Calculations on one CO molecule on free-standing graphene with a six-atom hole (one ring) whose 6 rim atoms each carry one H with HSE06-D3(BJ) on r2SCAN+rVV10 geometries (remark: r2SCAN+rVV10 missed its lab check on the few such cases measured; partly strain, at r2SCAN+rVV10's lattice constant) yield a ΔE<sub>TS</sub> for permeation (vs. free gas) of 1.81 eV and a permeation barrier from the physisorbed state of 2.00 eV.